* Al7BN8 (Cm), Fe-on-B substitution (Fe_B), an ordered alloy: HSE06 distance from the Fe atom to its nearest neighbour, N (charge +1) 1.90 Å, displacement of the Fe atom from the lattice site (charge +1) 0.10 Å, distance from the Fe atom to its nearest neighbour, N (charge 0) 1.96 Å, displacement of the Fe atom from the lattice site (charge 0) 0.08 Å, distance from the Fe atom to its nearest neighbour, N (charge -1) 2.06 Å, displacement of the Fe atom from the lattice site (charge -1) 0.10 Å